DFT results

Crystal; Symmetry; Case; Functional; Result
Zr2Ni6Cu; C2/m, #12; (111) facet, non-spin-polarized; r2SCAN meta-GGA; work function 4.42 eV
Sr2Ti6O13; C2/m, #12; (20-1) facet; r2SCAN meta-GGA; ionization potential 3.28 eV
Ba3Mn2O8; R-3m, #166; (01-18) facet; r²SCAN+rVV10; surface energy 0.78 J/m2
ScZrN2; P4/mmm, #123; -; r2SCAN meta-GGA; "shear modulus 180 GPa; Young's modulus 432 GPa"
NaHf5N6; C2/m; -; r2SCAN meta-GGA; adsorption energy of F by r2SCAN -2.75 eV
SrSc2O4; Cmcm, #63; -; r²SCANh; formation energy -3.64 eV/atom
Ca2CrTaO6; P21/c; (010) surface; r2SCAN meta-GGA; surface energy 1.61 J/m2
CaTm2Te4; P2/m, #10; (111) facet; r²SCAN+rVV10; surface energy 0.48 J/m2
Ag3SbO4; P4122, #91; non-spin-polarized; HSE06 hybrid DFT; formation energy -0.64 eV/atom
Ca2MgAl; Fm-3m, #225; -; r²SCAN+rVV10; magnetic moment 0.00 μB/atom
calcite-type InBO3; -; -; G0W0 with the Bethe-Salpeter equation (from r²SCAN); "energy of the lowest direct exciton by G0W0 and the Bethe-Salpeter equation 5.60 eV; calculated binding energy of the exciton that the optical gap counts 0.44 eV"
Ag2CdSiTe4; I-42m, #121; -; HSE06 hybrid DFT; calculated least direct gap 1.11 eV